Simulation summary

HfTa3C4 (Pm-3m)
functional: TPSS
remark: doubtful: it includes the strain energy of another functional's geometry
enthalpy of mixing ΔH_mix from the Fm-3m end members TaC and HfC: -22.17 meV atom⁻¹

tetragonal HfTaC2 (P4/mmm, No. 123)
functional: PW91
remark: doubtful: it includes the strain energy of another functional's geometry
enthalpy of mixing ΔH_mix from the Fm-3m end members TaC and HfC: -20.84 meV atom⁻¹